r²SCAN+rVV10 run on amorphous SiO₂ surface carrying 4.1 × 10¹⁴ OH/cm², gain peak (mostly the O-H stretch of weakly hydrogen-bonded OH bonded to Hf and Si) in the infrared difference spectrum (after less before, reacting groups only, field normal to the surface, 20 cm-1 line width) of the step O-H* + O-Hf(OH)3* → (O)2Hf(OH)2* + H2O (earlier: HfCl4 binds at O-H and loses Cl as HCl, then H2O replaces the grafted group's Cl with OH, releasing HCl (three times)), 1.5 nm² cell (remark: such values missed their lab check in r2SCAN+rVV10; one small patch, and a learned potential made the glass; the product may have lower forms) finished: harmonic frequency = 3694 cm-1